Q: What does r²SCANh give for InNbO3 (space group R3m)?
A: The magnetization M is 0.00 μB per atom.

Q: What does PBEsol give for Ag (space group Pnnm, no. 58)?
A: The magnetization M is 0.00 μB per atom.

Q: What does r²SCAN+rVV10 give for LaSbSe (space group P4/nmm, no. 129)?
A: The magnetization M is 0.00 μB per atom.

Task: estimate the HSE06 result for beta-cristobalite-like CO2.
Answer: magnetization M 0.00 μB per atom

Q: What does PBEsol give for NbSiB (space group Cmcm, no. 63)?
A: The magnetization M is 0.00 μB per atom.

Task: estimate the r2SCAN result for Al5GaBa3Si2O16 (space group P1, no. 1).
Answer: magnetization M 0.00 μB per atom

Q: What does r²SCAN+rVV10 give for BP (space group P63mc, no. 186)?
A: The magnetization M is 0.00 μB per atom.

Task: estimate the r2SCAN result for Zn2GeSiN4 (space group I-4, no. 82).
Answer: magnetization M 0.00 μB per atom

Task: estimate the PBEsol result for RuNi2NbTa2B4 (space group Pmm2, no. 25).
Answer: magnetization M 0.00 μB per atom

Task: estimate the r2SCAN result for Rh2PdIn3Ge4 (space group I4/mmm).
Answer: magnetization M 0.00 μB per atom

Task: estimate the r2SCAN result for InZn3Ge4O12 (space group R3, no. 146).
Answer: magnetization M 0.00 μB per atom

Task: estimate the r2SCAN result for WC-type ZrS (space group P-6m2).
Answer: magnetization M 0.00 μB per atom

Q: What does r²SCAN+rVV10 give for Mg8Cs2Te9 (space group Pm-3m, no. 221)?
A: The magnetization M is 0.00 μB per atom.

Q: What does r²SCAN+rVV10 give for Sn4AsSe3 (space group Pm-3m, no. 221)?
A: The magnetization M is 0.00 μB per atom.

Task: estimate the r²SCAN+U result for Mg3Mn5O16B4 (space group P1, no. 1) (remark: the magnetic order is undecided).
Answer: magnetization M 0.18 μB per atom

Q: What does r²SCAN+rVV10 give for TlLiS2 (space group I-42d, no. 122)?
A: The magnetization M is 0.00 μB per atom.

Task: estimate the r2SCAN result for SnNi2Ti2 (space group P4/mbm, no. 127).
Answer: magnetization M 0.00 μB per atom

Task: estimate the optB86b-vdW result for LaYSnTe7 (space group Amm2).
Answer: magnetization M 0.00 μB per atom

Task: estimate the r2SCAN result for Ag2SrSiSe4 (space group I222, no. 23).
Answer: magnetization M 0.00 μB per atom

Task: estimate the r2SCAN result for AlAuZn2Te4 (space group I-42m, no. 121).
Answer: magnetization M 0.00 μB per atom

Q: What does r2SCAN give for NbTi2BiK2O9 (space group Pmm2, no. 25)?
A: The magnetization M is 0.00 μB per atom.

Q: What does r²SCAN+rVV10 give for HfCdAl38Sb40 (space group P-42m) (remark: the magnetic order is undecided)?
A: The magnetization M is 0.01 μB per atom.

Task: estimate the rev-vdW-DF2 result for SrLa2Ta2O3N4 (space group Cmc21).
Answer: magnetization M 0.00 μB per atom

Task: estimate the r²SCAN+U result for NiMgO2 (space group P42/mmc, no. 131).
Answer: magnetization M 0.00 μB per atom

Task: estimate the r2SCAN result for Pb2In4Cd2Mn (space group Immm, no. 71).
Answer: magnetization M 0.00 μB per atom

Task: estimate the PBEsol result for MgZnO2 (space group P3m1).
Answer: magnetization M 0.00 μB per atom

Task: estimate the PBEsol result for HgBaS2 (space group C2/m, no. 12).
Answer: magnetization M 0.00 μB per atom

Q: What does r2SCAN give for BeSi2 (space group Cmcm)?
A: The magnetization M is 0.00 μB per atom.

Task: estimate the HSE06+D3 result for NF3 (space group R3m, no. 160).
Answer: magnetization M 0.00 μB per atom

Q: What does r2SCAN give for RuReSc2 (space group P4/mmm, no. 123)?
A: The magnetization M is 0.00 μB per atom.

Q: What does r2SCAN give for ZrSc6Te9 (space group P-31m, no. 162) (remark: the magnetic order is undecided)?
A: The magnetization M is 0.04 μB per atom.

Task: estimate the r²SCAN+rVV10 result for Pr2O2Se (space group P-3m1, no. 164) (remark: 4f moments left out).
Answer: magnetization M 0.00 μB per atom